[r2SCAN] (110)-oriented tungsten with 14.2 × 10¹⁴ oxygen atoms/cm² added to its bare surface, recoil ejection of O from the surface, 0.85 nm² slab at 0 K, outermost O launched along the outward normal, 3 bonds to substrate W: mean length of its O-W bonds to the surface before the kick = 2.05 Å, net Bader charge of the kicked oxygen atom prior to recoil = -0.96 e, average QTAIM charge of the W atoms directly bonded to it before the impulse = 0.93 e